DFT results

HSE06 run on rock-salt InN (Fm-3m) finished: calculated largest eigenvalue gap in the neighborhood of the Fermi level = 1.006 eV, calculated E_gap (HOMO-LUMO) = 1.006 eV; vs experiment: InN (P63mc): band gap 0.69 eV
GGA-PBEsol run on (311)-oriented fluorite-type NiSi2 surface, 19.5 Å thick layer finished: surface energy σ = 1.52 J/m²
HSE06 run on Sc2RuBi (P4/mmm, No. 123), zirconium substitutional on scandium (Zr_Sc), 1 out of 16 (remark: doubtful: it includes the strain energy of another functional's geometry) finished: ΔE_sub = 0.49 eV
r²SCAN+SOC run on Sr6TaO8 (Fm-3m, No. 225), sodium substitutional on strontium (Na_Sr), 1 out of 12 (remark: doubtful: it includes the strain energy of another functional's geometry) finished: ΔE_sub = 0.07 eV
HSE06 run on (100)-oriented Sr2BeP2 surface (Cmc2_1, No. 36), 3.9 Å thick layer finished: calculated direct band gap = 2.136 eV
GGA-PBEsol run on PtGeS (Pca21), (110) surface, 8.3 Å film finished: surface energy σ = 1.55 J/m²
DD-RSH-CAM run on Cs2CuAuCl2Br4 (I4/mmm, No. 139) finished: calculated largest eigenvalue gap in the neighborhood of the Fermi level = 2.210 eV, calculated E_gap (HOMO-LUMO) = 1.236 eV
SevenNet-0 (machine-learned potential) run on Rh2Co5Ni (R3m, No. 160) (remark: without LO-TO splitting) finished: top zone-centre optical mode = 322 cm⁻¹